According to HSE06@PBE, BaAg2ZrTe4 (barium silver zirconium telluride) (space group Cmm2, no. 35) has a theoretical lowest direct band-gap energy E_dir of 2.480 eV.
At the PBEsol level, carbon dioxide (space group C2, no. 5) (-1.5% biaxial strain in the (001) plane) shows a theoretical lowest direct band-gap energy E_dir of 7.704 eV.
Experimentally, Cu2O (Pn-3m) has a band gap of 2.17 eV (cuprite). According to r2SCAN, cuprite dicopper oxide has a theoretical lowest direct band-gap energy E_dir of 0.794 eV.
According to HSE06@PBE, GeSi2N4 (space group Pm) (-3.6% biaxial strain in the (100) plane, other dimensions held) has a theoretical lowest direct band-gap energy E_dir of 5.961 eV.
At the HSE06 level, scandium orthotantalate (space group I4_1md, no. 109) shows a theoretical lowest direct band-gap energy E_dir of 5.042 eV.
At the HSE06@PBE level, La1 Nb1 O8 Ta1 Y1 (space group P2, no. 3) shows a theoretical lowest direct band-gap energy E_dir of 5.719 eV.
According to GW (G0W0@PBE), GaAl2P3 (space group P3m1) (-2.4% biaxial strain in the (0001) plane) has a theoretical lowest direct band-gap energy E_dir of 3.354 eV.
At the HSE06@PBE level, WMoTe4 (space group P-6m2) (+1.5% biaxial strain in the (0001) plane) shows a theoretical lowest direct band-gap energy E_dir of 1.336 eV.
At the PBE0@PBE level, Ag4 O1 S1 (space group P-43m, no. 215) shows a theoretical lowest direct band-gap energy E_dir of 2.639 eV.
At the mBJ level, tetragonal lead titanium oxide (space group P4mm, no. 99) (+1.6% biaxial strain in the (110) plane, other dimensions held) shows a theoretical lowest direct band-gap energy E_dir of 3.030 eV.
At the LDA level, a two-dimensional (2D) nanosheet of In6 S1 Se5 shows a theoretical lowest direct band-gap energy E_dir of 1.861 eV.
According to PBE, Pb2ZrSnO6 (space group P4mm) has a theoretical lowest direct band-gap energy E_dir of 2.555 eV.